DFT results

| Compound | Symmetry | System | Theory | Complexity factor at 300 K under 10¹⁹ cm⁻³ electron doping | Ratio of the maximum n-type power factor along the best axis to the worst-axis power factor at the same carrier concentration and 300 K | N_v*K* for 10¹⁹ holes/cm³ at T = 300 K | p-type power factor anisotropy at 300 K (best-axis peak over worst-axis value at the same doping) |
|---|---|---|---|---|---|---|---|
| Hg2CdZnS4 | P2 | temperature: 300, doping: 19 | r2SCAN | 0.7 | 1.4 | 1.4 | 8.3 |